First-principles data

Q: What does binary-encounter-Bethe (BEB) theory on Hartree-Fock orbitals with an ωB97M-V threshold give for gaseous Ga(acac)2 (name: bis(acetylacetonato)gallium) (remark: this method missed its lab check)?
A: The peak value of the total electron ionisation cross-section Q_ion is 30.2 Å².

Task: estimate the binary-encounter-Bethe (BEB) theory on G0W0 levels//ωB97X-D3(BJ) result for gaseous SeH(SH) (name: hydrido(sulfanyl)selenium) (remark: this method missed its lab check).
Answer: peak value of the total electron ionisation cross-section Q_ion 9.23 Å²